Computed values

formula, space group, system, method, remark, result
β-BeO, -, "Ge(Be) defect, sublattice concentration 1/16", PBEsol, -, median photon energy of the optical transitions 11.78 eV
Ba2Pd3AgSb4, "P-4m2, No. 115", "Vac(Sb) (q = 0) defect (site 1 of 3), 30-site supercell", r²SCAN, -, density of states within about 0.4 eV of the Fermi energy 0.442 states/eV per atom
Mg3La4Ge, "P4/mmm, No. 123", "(110) surface plane, 11.1 Å thick", PBEsol, -, vacuum work function 3.26 eV
Ag6CdHg2Sn3S6Se6, P1, -, PET-OMAD-S (machine-learned potential), -, arithmetic mean of the Voigt and Reuss shear moduli 13.18 GPa; Young's modulus (Voigt–Reuss–Hill average) 36.37 GPa; highest Γ-point phonon frequency of the simulation cell 324.6 cm^-1; mixing enthalpy with respect to P1 Ag2HgSnS2Se2 and P1 Ag2CdSnS2Se2 0.220 meV per atom; Poisson's ratio νH in the Hill approximation 0.380; vL (polycrystal) 3.391 km/s
FeRu2B3, R32, -, HISS, -, density of states within about 0.4 eV of the Fermi energy 0.226 states/eV per atom; mixing enthalpy with respect to P-6m2 RuB and P-6m2 FeB 51.49 meV per atom
Co10NiPtAl4, "Imm2, No. 44", -, PBEsol+DMFT, -, largest paramagnetic-state d-shell local moment at long times 0.592 μB; largest instantaneous d-shell magnetic moment 1.524 μB; quasiparticle mass renormalization 1.896
Fe5Al8, "I-43m, No. 217", "Co(Al) defect (11-fold site), sublattice concentration 1/16", PBEsol+DMFT, -, largest paramagnetic-state d-shell local moment at long times 1.965 μB; largest instantaneous d-shell magnetic moment 2.377 μB
MgCN2, "R-3m, No. 166", -, SCAN+rVV10, -, computed smallest direct gap 5.004 eV
Hf5AlPb2, -, "film, in (101) orientation,, ≈7-Å-thick layer", PBEsol, -, density of states within about 0.2 eV of the Fermi energy 0.941 states/eV per atom
Sc2SbS, "R-3m, No. 166", "Te(S) defect, sublattice concentration 1/7", r²SCAN-L, doubtful: it includes the strain energy of another functional's geometry, substitution energy E_sub 1.59 eV
NbAu2, "P6/mmm, No. 191", "Zn(Nb) defect, sublattice concentration 1/9", r²SCAN+SOC, -, density of states within about 0.4 eV of the Fermi energy 0.394 states/eV per atom
TiTaNbIr, "F-43m, No. 216", "Vac(Ti) (q = 0) defect, 32-site supercell", r²SCAN+SOC, -, density of states within about 0.4 eV of the Fermi energy 0.776 states/eV per atom
V2W5C2N5, P3m1, "Mo substituting for W (site 4 of 5), 20% Mo", TASK, -, density of states within about 0.4 eV of the Fermi energy 0.310 states/eV per atom
AgSeF5, "Cc, No. 9", -, PBEsol, -, formation enthalpy -1.49 eV atom⁻¹
Zr2AuGe2, "P4/mbm, No. 127", "(100) surface plane, 13.6 Å thick", PBEsol, -, vacuum work function 3.57 eV
KAgRuF6, "P312, No. 149", "H(i) (q = 0) defect, 27-site supercell", WC, -, total magnetization of the cell 5 μB; largest on-site spin moment 1.385 μB
Pd5Se, "C2/m, No. 12", "(010) surface plane, 4.3 Å thick", r²SCAN+D3(BJ), -, density of states within about 0.2 eV of the Fermi energy 0.849 states/eV per atom
GaAl5P4As2, Cm, "neutral Ga-on-As antisite (next to 2 Al and 2 Ga), 36-atom cell", B3LYP, doubtful, total magnetization of the cell 2 μB
BaSr3V2O8, "Amm2, No. 38", -, r²SCAN, -, V/N 13.6 Å3/atom
Pt5Pd7, "Cm, No. 8", "Ni(Pd) defect (site 4 of 7), sublattice concentration 1/21", r²SCAN, doubtful: two programs disagree under PBEsol, total magnetization of the cell 12.26 μB; largest on-site spin moment 1.261 μB
NaReF6, "Fm-3m, No. 225", "(001) surface plane, 12.6 Å thick", HSE06, -, IP 7.56 eV
Ta10Ge7, "P-31m, No. 162", "(11-20) surface plane, 7.7 Å thick", PBEsol, -, density of states within about 0.2 eV of the Fermi energy 0.525 states/eV per atom
Rb2ZrCl4Br2, "I4/m, No. 87", "(101) surface plane, 6.0 Å thick", r²SCAN, -, IP 7.05 eV
La5GaSe4, "I4/m, No. 87", "(100) surface plane, 4.8 Å thick", HISS, -, computed bandgap energy 0.00 eV
Na, "Im-3m, No. 229", "Zr(Na) defect, sublattice concentration 1/32", r²SCAN, doubtful, substitution energy E_sub 3.36 eV
K2In2I5Br, "P1, No. 1", -, r²SCAN+D3(BJ), -, mixing enthalpy with respect to R3 KInI3 and R3 KInBr3 3.225 meV per atom
BaAu3Si, "C2/m, No. 12", "Si(Au) (q = 0) defect (8-fold site), 30-atom supercell, referenced to the pure elements", BEEF-vdW, doubtful: it includes the strain energy of another functional's geometry, formation energy E_f 1.22 eV
Hf5GaSb3, "P63/mcm, No. 193", "Ge(Ga) defect, sublattice concentration 1/4", HSE06, -, substitution energy E_sub -0.25 eV
ZrNbFe2Co2, "Imm2, No. 44", -, PBEsol+DMFT, -, largest paramagnetic-state d-shell local moment at long times 0.698 μB; largest instantaneous d-shell magnetic moment 1.930 μB; quasiparticle mass renormalization 1.670
tetragonal KBH4, -, "(100) surface plane, 7.0 Å thick", HISS, -, IP 7.77 eV
Co2AgS4, I41/amd, "Bi substituting for Ag, 1 in 4", r²SCAN, -, substitution energy E_sub 0.47 eV
ZrGeSSe3, "P1, No. 1", -, rev-vdW-DF2, -, density of states within about 0.4 eV of the Fermi energy 0.212 states/eV per atom; mixing enthalpy with respect to P-1 Zr2SSe3 and P-1 Ge2SSe3 48.79 meV per atom